Calculated properties

r²SCAN gives V substituting for Si at the C-core basal-plane 90° Shockley partial in silicon carbide in P63mc (4H polytype, Burgers vector 1/3⟨1-100⟩, line along ⟨11-20⟩, glide plane (0001), core structure: glide set, with the double-period reconstruction, one defect per 12.3 Å of line) a d_min(V–X) in bulk, X = any neighboring atom, charge state 0 of 1.96 Å, a Löwdin charge of V in the bulk, charge state 0 of 1.13 e, a local magnetic moment of V in the bulk host, charge state 0 (Hirshfeld partitioning) of 0.92 Bohr magnetons and a ΔV_rel (bulk, q = 0) of 3.9 Å3.